## PZT 50/50 (Pb2ZrTiO6) [Pmm2, #25]
DFT (PBE) results
remark: doubtful: it includes the strain energy of another functional's geometry
enthalpy of formation: -2.37 eV atom⁻¹

## GeBiGaS4 [I-4m2]
PET-MAD-S 1.6 (machine-learned potential) results
enthalpy of formation: -0.27 eV atom⁻¹

## InAl3O6 [Cm]
PBE+D3(BJ) results
enthalpy of formation: -2.61 eV atom⁻¹

## TaNbGa6 [P4/mmm]
DFT (PBEsol) results
enthalpy of formation: -0.31 eV atom⁻¹

## Sb2V2O7 [Imma, #74]
PBE+U results
enthalpy of formation: -1.92 eV atom⁻¹

## ScYN2 [P4/mmm, #123]
optB86b-vdW results
enthalpy of formation: -1.98 eV atom⁻¹

## MoNb3S5Se3 [Pm, #6]
LAK results
remark: doubtful: it includes the strain energy of another functional's geometry
enthalpy of formation: -0.98 eV atom⁻¹

## AlGa4InN6 [Cm, #8]
MS2 results
remark: doubtful: it includes the strain energy of another functional's geometry
enthalpy of formation: -0.49 eV atom⁻¹

## NbMn3Ag2O8 [C2/m, #12]
PBE+U results
enthalpy of formation: -1.82 eV atom⁻¹

## stannite copper cadmium tin selenide
DFT (PBEsol) results
enthalpy of formation: -0.34 eV atom⁻¹

## SnGd3C [Pm-3m, #221]
SevenNet-0 (machine-learned potential) results
enthalpy of formation: -0.65 eV atom⁻¹

## Zr2HfCN2 [C2/m, #12]
DFT (PBE) results
remark: doubtful: it includes the strain energy of another functional's geometry
enthalpy of formation: -1.53 eV atom⁻¹

## Pt3Hf2Se10 [P-3m1, #164]
PET-MAD-S 1.6 (machine-learned potential) results
remark: doubtful: it includes the strain energy of another functional's geometry
enthalpy of formation: -0.87 eV atom⁻¹

## zinc-blende aluminum phosphide
DFT (PBEsol) results
enthalpy of formation: -0.58 eV atom⁻¹
experiment: formation enthalpy -167 kJ/mol (zinc blende, 298 K)

## 1T-titanium diselenide
MACE-MPA-0 (machine-learned potential) results
remark: doubtful: it includes the strain energy of another functional's geometry
enthalpy of formation: -1.11 eV atom⁻¹

## ZrWSi [P-62m]
DFT (PBEsol) results
enthalpy of formation: -0.59 eV atom⁻¹

## Mo3TiSe3Te5 [P3m1, #156]
optB88-vdW results
remark: doubtful: it includes the strain energy of another functional's geometry
enthalpy of formation: -0.43 eV atom⁻¹

## Ba3EuSi8 [Cmmm]
SevenNet-l3i5 (machine-learned potential) results
enthalpy of formation: -0.35 eV atom⁻¹

## InAlCu2Te4 [I-4, #82]
DFT (PBEsol) results
enthalpy of formation: -0.26 eV atom⁻¹

## TaTiSiGe [Pmmm, #47]
DFT (PBEsol) results
enthalpy of formation: -0.39 eV atom⁻¹

## TaSiGe2 [P-4m2, #115]
PET-OMat-S (machine-learned potential) results
remark: doubtful: it relaxed to a cell whose proportions differ from the given one's by over 8%
enthalpy of formation: 0.64 eV atom⁻¹

## Ir6LaLuB4 [P6/mmm, #191]
DFT (PBEsol) results
remark: doubtful: it includes the strain energy of another functional's geometry
enthalpy of formation: -0.63 eV atom⁻¹

## Nb3TaAs2P2 [Cm, #8]
DFT (PBEsol) results
enthalpy of formation: -0.90 eV atom⁻¹

## scandium monogermanide (ScGe) [Cmcm, #63]
r2SCAN meta-GGA results
remark: doubtful: it includes the strain energy of another functional's geometry
enthalpy of formation: -0.91 eV atom⁻¹

## Co3PO4F3 [R3, #146]
DFT (PBE) results
enthalpy of formation: -1.40 eV atom⁻¹

## SnIn4Cu5 [Cm, #8]
PET-OMat-S (machine-learned potential) results
enthalpy of formation: 0.07 eV atom⁻¹

## CsGeIBr2 [P4/mmm, #123]
r2SCAN+D3(BJ) results
remark: doubtful: it includes the strain energy of another functional's geometry
enthalpy of formation: -1.31 eV atom⁻¹

## AuCuCl2 [P4/mmm]
r2SCAN+D3(BJ) results
remark: doubtful: it includes the strain energy of another functional's geometry
enthalpy of formation: -0.07 eV atom⁻¹

## Pb2Sb2Te5 [Cm, #8]
SevenNet-l3i5 (machine-learned potential) results
enthalpy of formation: -0.21 eV atom⁻¹

## TaScLi2Se4 [P2/m, #10]
DFT (PBE) results
enthalpy of formation: -1.20 eV atom⁻¹

## HfSnS2Se2 [P3m1, #156]
r2SCAN+rVV10 results
remark: doubtful: it includes the strain energy of another functional's geometry
enthalpy of formation: -1.10 eV atom⁻¹

## Zr3Hf2O10 [R-3m, #166]
RPBE results
remark: doubtful: it includes the strain energy of another functional's geometry
enthalpy of formation: -3.33 eV atom⁻¹